First-principles data

Formula	Space group	System	Theory	Remark	Effective mass of electrons [m_e]
MgHg2ZnTe4	P-4m2	+0.5% [001] uniaxial strain	r2SCAN+rVV10+SOC	-	0.06
CaO6Br2	C2/c	-	AM05	doubtful: the result may have an error that comes from the set-up or the analysis	0.97